Calculated properties

crystal; space group; system; method; result
monoclinic IrSb2O5; #7; -; r2SCAN+rVV10; E_f -1.27 eV/atom
orthorhombic Ni2Pd5Se4; #18; -; DFT (r2SCAN); "volumetric mass density 8.77 g/cm³; cohesive energy per atom 3.85 eV/atom; DOS at E_F 0.531 per eV per atom"
monoclinic YNiCoO4; #14; -; r2SCAN+U; "volumetric mass density 6.41 g/cm³; energy relative to competing phases 83 meV per atom"
orthorhombic Nb4MnC2; #63; -; DFT (r2SCAN); "maximum local moment m_max 2.56 μB; saturation magnetization 0.00 T; abs(P(E_F)) 0.00 %; ferromagnetic stabilization energy relative to the lowest competing magnetic order -16 meV per magnetic atom"
monoclinic Bi2VTe5; #6; -; r2SCAN+rVV10; "volumetric mass density 7.22 g/cm³; energy relative to competing phases 50 meV per atom; cohesive energy per atom 3.14 eV/atom"
La2GeTe4; Pnma; -; r2SCAN+rVV10; atomic volume 34.1 Å³ per atom
trigonal MgAs2O6; #162; -; hybrid DFT (HSE06); calculated smallest direct band-gap energy E_g,dir 5.45 eV
orthorhombic In2WO5(O2); #33; -; r2SCAN+rVV10; calculated band gap E_g 2.77 eV
Na2ZnH2O; Cmc21; -; hybrid DFT (HSE06); calculated smallest direct band-gap energy E_g,dir 4.43 eV
triclinic Ag2Bi2O3; #1; -; r2SCAN+rVV10; net spin moment 0.00 Bohr magnetons per atom
monoclinic Ca4MgO5; #12; -; r2SCAN+U; net spin moment 0.00 Bohr magnetons per atom
monoclinic SrCoMoN3; #14; -; r2SCAN+rVV10; net spin moment 0.00 Bohr magnetons per atom
monoclinic Bi2ZnZrO6; #4; -; r2SCAN+rVV10; atomic volume 13.7 Å³ per atom
C6N4Se2Cl2; P42/m; -; r2SCAN+D4; net spin moment 0.00 Bohr magnetons per atom
triclinic Ca3TiO4; #2; -; r2SCAN+U; incompressibility 126 GPa
tetragonal NaYVO4; #113; -; r2SCAN+U; net spin moment 0.00 Bohr magnetons per atom
tetragonal Cr2Ge; #139; -; DFT (r2SCAN); atomic volume 15.0 Å³ per atom
monoclinic Mg3TaO5; #13; -; DFT (r2SCAN); "volumetric mass density 5.87 g/cm³; energy relative to competing phases 79 meV per atom; cohesive energy per atom 5.94 eV/atom"
monoclinic NiHf2O5; #14; -; r2SCAN+U; atomic volume 11.8 Å³ per atom
Fe4O5; C2; -; r2SCAN+U; "G 47 GPa; tensile modulus 124 GPa"
orthorhombic Pt3InAs5; #29; -; r2SCAN+rVV10; "volumetric mass density 10.57 g/cm³; energy relative to competing phases 110 meV per atom; cohesive energy per atom 4.52 eV/atom; DOS at E_F 0.29 per eV per atom"
P2O5; C2; gap: G0W0; the Bethe-Salpeter equation (on r2SCAN's bands, from G0W0's gap); calculated first bright exciton energy (based on the G0W0 gap) 7.74 eV
triclinic ZrMo2O5; #2; -; DFT (r2SCAN); "volumetric mass density 6.62 g/cm³; energy relative to competing phases 44 meV per atom; cohesive energy per atom 6.44 eV/atom"
rhombohedral Ga3SbSe3; #160; -; G0W0 with spin-orbit coupling; calculated band gap E_g 0.96 eV
B20 chromium monogermanide; -; double counting: fixed, bands: pbesol, kelvin: 600; PBEsol+DMFT at 600 K with a fixed double counting; magnetic-ion character at the poorer band edge in DMFT, set to 0 if gapless or if a wide band determines the gap 0.00 %
rhombohedral Y2ZnAs2Se; #166; -; r2SCAN+rVV10; E_f -1.40 eV/atom
triclinic AgSc2O2(PO4); #2; -; r2SCAN+rVV10; E_f -2.85 eV/atom
L21 ScPt2Sn(211); -; -; DFT (r2SCAN); E_vac − E_F 4.02 eV
cubic CaCu3Rh2Ge2O12; #201; -; DFT (r2SCAN); "volumetric mass density 6.59 g/cm³; cohesive energy per atom 4.71 eV/atom; DOS at E_F 0.332 per eV per atom"
tetragonal MnIr; #123; -; DFT (PBEsol); E_f -0.27 eV/atom
tetragonal Sr2HI2; #115; -; rev-vdW-DF2; atomic volume 30.4 Å³ per atom
trigonal Au7Sn2C; #162; -; DFT (r2SCAN); E_f 0.46 eV/atom